Calculated properties

[DFT-PBEsol] LaS2 (#71): formation energy = -1.87 eV per atom [measured: LaS2 (phase not stated): formation enthalpy = -656 kJ/mol, or -2.27 eV/atom (298 K)]
[TPSS] TiAs (#187), -2% biaxial strain in the (0001) plane: density of states within about 0.2 eV of the Fermi energy = 0.672 states/eV per atom, mean Fermi velocity ⟨vF⟩ = 2.742 10⁵ m/s, spin polarization P close to the Fermi level = -21.44 %, highest spin moment of any atom = 0.539 μ_B, strain-induced change in total energy = 8.275 meV/atom, avg. in-plane stress (+ = tension) = -3.429 GPa
[DFT-r2SCAN] ZrSiC2 (#156), at 2.5 GPa: frequency of the lowest Γ-point optical mode (negative values denote imaginary frequencies) = 176.2 1/cm, Tr(κL)/3 at room temperature = 44.31 W m-1 K-1, κL (⊥ c, 300 K) = 51.18 W m-1 K-1, κph ∥ c at room temperature = 30.57 W m-1 K-1, average lattice thermal conductivity of the isotopically pure crystal at room temperature = 47.48 W m-1 K-1
[rVV10] TiSTe (#187), at 4.5 GPa: net spin moment = 0.04 μB/atom
[EV93] ordered TiPtGe0.5Sn0.5 (#160): calculated Eg = 0.81 eV
[DFT-PBEsol] Ca2FeCo3Si4 (#21): bulk modulus K = 122 GPa
[DFT (LDA)] BaSr2Sb2 (P-3m1): frequency of the lowest Γ-point optical mode (negative values denote imaginary frequencies) = 72.99 1/cm
[DFT-r2SCAN] CaAg3Ga2 (Cmmm), +1% biaxial strain in the (001) plane: lattice constant a = 5.354 Å, b-axis length = 9.848 Å, c = 4.489 Å, ρ = 7.059 g/cc, mean nearest-neighbour distance = 2.792 Å, d_min(Ag–first shell) = 2.709 Å
[PET-OMAD-S (machine-learned potential)] WTaPd4 (#123): atomic volume = 15.1 Å³ per atom
[DFT-PBEsol] PbGe4S2Se3 (#160) (remark: doubtful: the gap is so narrow that the bands may be inverted): hole effective mass mh* harmonically averaged over directions = 0.198 m₀
[WC] Ge3STe2 (#8): atomic volume = 24.0 Å³ per atom
[HSE06+D3(BJ)] ordered HgGaSe1.5Te0.5 (#160): atomic volume = 28.2 Å³ per atom
[DFT-PBEsol] Sr2PdPtH8 (C2/m): atomic volume = 11.8 Å³ per atom
[DFT (LDA)] Mg2Pd3As (C2/m): density of states within about 0.4 eV of the Fermi energy = 0.359 states/eV per atom
[rVV10] BaSrPb2Br8 (P-1): bulk modulus K = 17 GPa
[DFT-r2SCAN] ordered SrBr1.5Cl0.5 (#115): ρ = 3.829 g/cc, mean nearest-neighbour distance = 3.157 Å, lattice constant a = 5.169 Å, c = 7.311 Å, mean bond length at the Cl site for 4-fold coordination = 3.139 Å, mean bond length at the Br site for 4-fold coordination = 3.174 Å